Compound; Symmetry; System; Theory; Remark; Result
ordered AlP₀.₅As₀.₅; P3m1, no. 156; (0001) in-plane biaxial strain of +1.2%; PET-OMAD-S (machine-learned potential); -; cell volume per atom 22.0 Å3/atom
Cu₄Lu₄O₄SSe₃; P4mm, no. 99; -; r2SCAN; without LO-TO splitting; highest-frequency Γ mode without LO–TO splitting 628 cm^-1
Tl2MnCl5Br; I4mm; -; MACE-MPA-0 (machine-learned potential); -; formation enthalpy -1.10 eV per atom
BrI₂PZn₃; Pm, no. 6; -; PBEsol; -; bulk elastic modulus 28 GPa